Computed values

- Ru(0001) (clean), band of the symmetric C-H stretch of CH3 bonded to C (2 modes per cell) at the reacting site after the step Cu(acac)2 → Cu(acac)* + acac*, 1.0 nm² surface cell: r2SCAN+rVV10 (remark: such values missed their lab check in r2SCAN+rVV10; the product may have lower forms) harmonic wavenumber of the lowest mode in the band 2984 cm-1, upper end of the band's harmonic frequency range 3014 cm-1
- α-quartz SiO$_{2}$(0001) with a geminal silanol density of 9.7 nm⁻², band of the bend of OH bonded to Si (the lower in wavenumber of 2 such; 3 modes per cell), 1.4 nm² surface cell: r2SCAN+rVV10 (remark: such values missed their lab check in r2SCAN+rVV10) harmonic wavenumber of the lowest mode in the band 1003 cm-1, upper end of the band's harmonic frequency range 1016 cm-1
- hydroxylated α-Al2O3(0001), with 15.3 bridging OH per nm², band of the Al-O stretch of OH bonded to two Al (2 modes per cell) at the reacting site after the step O-SiMe3* + ZnEt2 → O-ZnEt* + SiMe3Et (earlier: SiMe3(NMe2) binds at O-H and loses NMe2 as HNMe2), 1.4 nm² cell: r2SCAN+rVV10 (remark: such values missed their lab check in r2SCAN+rVV10; the product may have lower forms; less sure, as it couples to atoms that were held) harmonic wavenumber of the lowest mode in the band 645 cm-1, upper end of the band's harmonic frequency range 678 cm-1, harmonic IR band position for out-of-plane polarization 654 cm-1, ν̃_harm for in-plane polarised light 666 cm-1
- Cl-saturated Ge(100)-2×1 (two Cl per dimer, one on each Ge), band of the Ge-Cl stretch of Cl bonded to Ge (8 modes per cell), 1.3 nm² surface cell: r2SCAN+rVV10 harmonic wavenumber of the lowest mode in the band 399 cm-1, upper end of the band's harmonic frequency range 437 cm-1, harmonic IR band position for out-of-plane polarization 437 cm-1, ν̃_harm for in-plane polarised light 408 cm-1
- a-HfO$_{2}$ surface at a coverage of 6.7 OH/nm², band of the Hf-O stretch of OH bonded to two Hf (the higher in wavenumber of 2 such; 2 modes per cell) at the reacting site after the step O-HfCl3* + H2O → O-HfCl2(OH)* + HCl (earlier: HfCl4 binds at O-H and loses Cl as HCl), 1.2 nm² surface cell: r2SCAN+rVV10 (remark: such values missed their lab check in r2SCAN+rVV10; one small patch, and a learned potential made the glass; the product may have lower forms; less sure, as it couples to atoms that were held) harmonic wavenumber of the lowest mode in the band 495 cm-1, upper end of the band's harmonic frequency range 522 cm-1, harmonic IR band position for out-of-plane polarization 495 cm-1, ν̃_harm for in-plane polarised light 519 cm-1
- NH$_{2}$/NH-terminated β-Si$_{3}$N$_{4}$(0001) (6.0 NH$_{2}$ nm⁻², 6.0 NH nm⁻²), band of the symmetric N-H stretch of weakly hydrogen-bonded NH2 bonded to Hf and Si (2 modes per cell) at the reacting site after the step N-HfCl3* + N2H4 → N-HfCl2(NHNH2)* + HCl (earlier: HfCl4 binds at N-H and loses Cl as HCl), 1.5 nm² surface cell: r2SCAN+rVV10 (remark: such values missed their lab check in r2SCAN+rVV10; the product may have lower forms) harmonic wavenumber of the lowest mode in the band 3416 cm-1, upper end of the band's harmonic frequency range 3446 cm-1, harmonic IR band position for out-of-plane polarization 3418 cm-1, ν̃_harm for in-plane polarised light 3444 cm-1
- H-saturated Si(100)-2×1 (two H per dimer, one on each Si), band of the Hf-N stretch of N bonded to two C and Hf (mixed with the rock of CH3 bonded to N; symmetric N-C stretch of CH3 bonded to N; 2 modes per cell) at the reacting site after the step Si-H* + HfCp(NMe2)3 → Si-Hf(C5H5)(NMe2)2* + HNMe2, 1.2 nm² surface cell: r2SCAN+rVV10 (remark: the product may have lower forms) harmonic wavenumber of the lowest mode in the band 538 cm-1, upper end of the band's harmonic frequency range 545 cm-1
- bare MgO(100), band of the antisymmetric deformation of CH3 bonded to Si (mixed with the antisymmetric deformation of CH3 bonded to N; 3 modes per cell) at the reacting site after the step SiMe3(NMe2) → SiMe3* + NMe2*, 1.4 nm² cell: r2SCAN+rVV10 (remark: such values missed their lab check in r2SCAN+rVV10; the product may have lower forms) harmonic wavenumber of the lowest mode in the band 1422 cm-1, upper end of the band's harmonic frequency range 1439 cm-1
- hydroxylated monoclinic ZrO$_{2}$(001) (bridging OH density 7.5 nm⁻²), band of the umbrella of CH3 bonded to Si (3 modes per cell) at the reacting site after the step O-H* + SiMe3(NMe2) → O-SiMe3* + HNMe2, 1.1 nm² surface cell: r2SCAN+rVV10 (remark: such values missed their lab check in r2SCAN+rVV10; the product may have lower forms) harmonic wavenumber of the lowest mode in the band 1250 cm-1, upper end of the band's harmonic frequency range 1264 cm-1, harmonic IR band position for out-of-plane polarization 1264 cm-1, ν̃_harm for in-plane polarised light 1253 cm-1
- a-InGaZnO$_{4}$, bare surface, band of the antisymmetric deformation of CH3 bonded to Ga (2 modes per cell) at the reacting site after the step AlMe2* → AlMe* + Me* (earlier: AlMe3 monomer dissociates at its bond to Me), 1.2 nm² surface cell: r2SCAN+rVV10 (remark: such values missed their lab check in r2SCAN+rVV10; one small patch, and a learned potential made the glass; the product may have lower forms) harmonic wavenumber of the lowest mode in the band 1440 cm-1, upper end of the band's harmonic frequency range 1447 cm-1
- 4H-SiC(0001) passivated with one OH group per surface silicon, band of the antisymmetric C-H stretch of CH3 bonded to N (the lower in wavenumber of 2 such; 7 modes per cell) at the reacting site after the step O-H* + Hf(NMe2)4 → O-Hf(NMe2)3* + HNMe2, 1.0 nm² surface cell: r2SCAN+rVV10 (remark: an idealized termination; the product may have lower forms) harmonic wavenumber of the lowest mode in the band 2935 cm-1, upper end of the band's harmonic frequency range 3025 cm-1
- bare Ir(111), band of the rock of CH3 bonded to Si (the highest in wavenumber of 3 such; 3 modes per cell) at the reacting site before the step SiMe3* → SiMe2* + Me* (earlier: SiMe3(NMe2) dissociates at its bond to NMe2), 1.0 nm² cell: r2SCAN+rVV10 (remark: such values missed their lab check in r2SCAN+rVV10) harmonic wavenumber of the lowest mode in the band 822 cm-1, upper end of the band's harmonic frequency range 838 cm-1